Lu2WO6 in P-31c, no. 163 by r2SCAN meta-GGA => crystal density 9.01 g/cm³, cohesive energy Ec 6.93 eV/atom
NaBiGa2O6 in R3, no. 146 by r2SCAN meta-GGA => crystal density 6.88 g/cm³, formation energy ΔEcp relative to the most competing phases 85 meV per atom, cohesive energy Ec 4.21 eV/atom
ZrTiSi in I4/mmm, no. 139 by r2SCAN meta-GGA => crystal density 5.23 g/cm³, cohesive energy Ec 5.84 eV/atom, density of states at the Fermi energy 0.51 per eV per atom
Ba3Al4Si2 in Cmcm, no. 63, no spin by r2SCAN meta-GGA => crystal density 3.65 g/cm³, cohesive energy Ec 3.73 eV/atom, density of states at the Fermi energy 0.49 per eV per atom
Sc2MgGaSi in Pmc21 by r2SCAN meta-GGA => crystal density 3.66 g/cm³, formation energy ΔEcp relative to the most competing phases -3 meV per atom, cohesive energy Ec 4.10 eV/atom, density of states at the Fermi energy 0.50 per eV per atom
NaAgF4 in I4/mcm, no. 140 by GGA-PBEsol => crystal density 4.24 g/cm³ [measured: density = 4.23 g/cm³ (KBrF4 type, powder, X-ray density)]
Mg3SiS4Br2 in Pnma, no. 62 by r2SCAN meta-GGA => crystal density 2.97 g/cm³, formation energy ΔEcp relative to the most competing phases 17 meV per atom, cohesive energy Ec 3.85 eV/atom
NiCoF6 in P2_1/c, no. 14 by r²SCAN+U => crystal density 4.28 g/cm³, formation energy ΔEcp relative to the most competing phases 13 meV per atom
SbO2F in Pnma, no. 62 by r²SCAN+rVV10 => crystal density 5.86 g/cm³, formation energy ΔEcp relative to the most competing phases 34 meV per atom, cohesive energy Ec 4.10 eV/atom
cesium germanium trichloride in R3m, no. 160 by r²SCAN+rVV10 => crystal density 2.56 g/cm³, cohesive energy Ec 3.23 eV/atom [measured: CsGeCl3 (hexagonal): density = 3.15 g/cm³ (298 K)]
GdPt2Zn in Fm-3m, no. 225 by GGA-PBE => crystal density 13.66 g/cm³, formation energy ΔEcp relative to the most competing phases 129 meV per atom, cohesive energy Ec 4.75 eV/atom, density of states at the Fermi energy 0.47 per eV per atom
BaIrP in P2_13, no. 198 by r²SCAN+rVV10 => crystal density 8.82 g/cm³, formation energy ΔEcp relative to the most competing phases -132 meV per atom, cohesive energy Ec 5.54 eV/atom, density of states at the Fermi energy 0.28 per eV per atom
TmHg3 in P63/mmc by r2SCAN meta-GGA => crystal density 14.10 g/cm³, formation energy ΔEcp relative to the most competing phases -48 meV per atom, density of states at the Fermi energy 0.47 per eV per atom
AgCuF6 in R-3, no. 148 by r2SCAN meta-GGA => crystal density 4.75 g/cm³, formation energy ΔEcp relative to the most competing phases 1 meV per atom, cohesive energy Ec 2.92 eV/atom
Fe3Pd in P4/mbm, no. 127 by r2SCAN meta-GGA => crystal density 8.75 g/cm³, formation energy ΔEcp relative to the most competing phases 69 meV per atom, cohesive energy Ec 4.52 eV/atom, density of states at the Fermi energy 0.65 per eV per atom
Rb2PdH4 in P4_2/mnm, no. 136 by r2SCAN meta-GGA => crystal density 3.17 g/cm³, formation energy ΔEcp relative to the most competing phases -33 meV per atom, cohesive energy Ec 2.48 eV/atom